We ran r2SCAN+rVV10 on a short-circuited TiN(111)/HfO2(001)/TiN(111) capacitor with a polar Pca2_1 film and Ti-terminated electrodes (8 cation planes thick, rock-salt TiN strained to fit the film, abrupt single-domain model, polarization counted from cubic fluorite, with 1/2 F added for each outermost cation at its top interface, polarized away from the top interface) (remark: not checked against measurements) and found that its out-of-plane zero-field polarization of the structure in the film's middle (counted from cubic fluorite) is 54.4 μC/cm², its electric displacement field in the film's middle is 54.3 μC/cm², its out-of-plane strain in the film's middle (relative to the bulk at the same in-plane lattice) is -0.1 % and its mean out-of-plane polar cation-anion offset in the bulk is 0.29 Å.
We ran rev-vdW-DF2 on the reaction Ti(N(CH3)2)3(Cp)* → Ti(CH3NCH2)(N(CH3)2)2(Cp)* + H* on Si-terminated C49-TiSi2(021) (axes a < c < b) (remark: this method puts whole depositions too far uphill) and found that its reaction energy (each species adsorbed separately) is -0.31 eV.